DFT results

Sr₁₂Ga₁₄O₃₃ (strontium gallium oxide) [I4̄] was studied in DFT-HSE06, where its calculated min. direct gap equals 2.47 eV, its theoretical density equals 4.22 g cm⁻³ and its formation energy with respect to competing phases equals 24 meV atom⁻¹.
Sr₂Zn₃O₅ (strontium zinc oxide) [Immm] was studied in DFT-HSE06, where its calculated min. direct gap equals 2.63 eV, its calculated band-gap energy (incl. SOC) equals 2.00 eV, its theoretical density equals 5.78 g cm⁻³ and its formation energy with respect to competing phases equals 95 meV atom⁻¹.
wurtzite beryllium sulfide [P6₃mc] was studied in DFT-HSE06, where its calculated min. direct gap equals 6.24 eV.
Within DFT-r2SCAN, MgGa₂SiP₄ [I4̄2m] is found to have a calculated min. direct gap of 1.82 eV.
Within DFT-HSE06, NaDyO₂ (sodium dysprosium oxide) [C2/c] (remark: 4f levels left out) is found to have a calculated min. direct gap of 5.89 eV.
AcGaN₂ (actinium gallium nitride) [P4/nmm] was studied in DFT-HSE06, where its calculated min. direct gap equals 1.66 eV and its calculated band-gap energy (incl. SOC) equals 0.55 eV.
Within DFT-HSE06, In₂(O₂)F₄ [C2/m] is found to have a calculated min. direct gap of 3.89 eV.
Within DFT-HSE06, RbBaCaTeO₅F [P4/nmm] is found to have a calculated min. direct gap of 4.38 eV and a calculated band-gap energy (incl. SOC) of 4.38 eV.
TaSi₄N₇ [F4̄3m] was studied in DFT-HSE06, where its calculated min. direct gap equals 3.00 eV and its calculated band-gap energy (incl. SOC) equals 2.91 eV.
Within DFT-HSE06, BaGe2O5 [Cmce] is found to have a calculated min. direct gap of 3.91 eV.
Within DFT-HSE06, Mg2S2Cl3 [C2] is found to have a calculated min. direct gap of 3.15 eV.
CaMgZnP₂ (calcium magnesium zinc phosphide) [P2/m] was studied in DFT-r2SCAN, where its calculated min. direct gap equals 1.42 eV.
Within DFT-HSE06, CdZnTe₂ (cadmium zinc telluride) [I4̄2d] is found to have a calculated min. direct gap of 1.81 eV and a calculated band-gap energy (incl. SOC) of 1.51 eV.
KBaHgSeSF [Pmmn] was studied in DFT-HSE06, where its calculated min. direct gap equals 1.75 eV.
RbScTe₂ (rubidium scandium telluride) [I4/mcm] was studied in DFT-HSE06, where its calculated min. direct gap equals 2.19 eV and its calculated band-gap energy (incl. SOC) equals 2.13 eV.
Within LAK, Sr₄GeSi [R3̄m] is found to have a calculated min. direct gap of 0.75 eV and a calculated band-gap energy (incl. SOC) of 0.75 eV.